Computed values

Calculations on RuTi intermetallic (Pm-3m, no. 221) (lattice fixed to that of RuAl) with PET-MAD-S 1.6 (machine-learned potential) yield a shear modulus (VRH average) of 131.8 GPa, an isotropic Young's modulus in the Voigt–Reuss–Hill (VRH) scheme of 337.6 GPa, an elastic constant C11 of 528.4 GPa, an elastic constant C12 of 120.7 GPa, an elastic constant C44 of 97.70 GPa and a Hill-averaged Poisson ratio of 0.281.

Calculations on beta-tin (I41/amd, no. 141) (1 GPa) with DFT (LDA) yield a N(E) within ~0.2 eV of EF of 0.452 states/eV per atom, a Fermi-surface average of vF of 13.23 10⁵ m/s, an orientationally averaged unscreened plasma frequency of 9.332 eV, a basal-plane Drude plasma energy ħω_p of 9.617 eV, a Drude plasma frequency for light polarized along c of 8.736 eV and a mean ρ0 × λ over crystal directions of 8.160 10⁻¹⁶ Ω m².